First-principles data

DFT (PBE) gives cubic AlAgLi2 [F-43m, cubic] an electronic DOS in a window of about ±0.2 eV centered on the Fermi energy of 0.328 states/eV per atom, a mean carrier speed at the Fermi energy of 9.873 10⁵ m/s, a polarization-averaged intraband plasma energy of 7.491 eV and a ⟨ρλ⟩ (orientational average) of 9.023 10⁻¹⁶ Ω m². DFT (PBEsol) gives orthorhombic TaLi3As2Cl2 [Fmm2, orthorhombic] (under 3 GPa pressure) (remark: doubtful) an electronic DOS in a window of about ±0.2 eV centered on the Fermi energy of 0.312 states/eV per atom. DFT (r2SCAN) predicts that cubic Pt2TiLi [Fm-3m, cubic] has an electronic DOS in a window of about ±0.2 eV centered on the Fermi energy of 0.602 states/eV per atom and a mean carrier speed at the Fermi energy of 5.916 10⁵ m/s. MS2 gives a 2D form of MoNbTe4 an electronic DOS in a window of about ±0.2 eV centered on the Fermi energy of 0.665 states/eV per atom.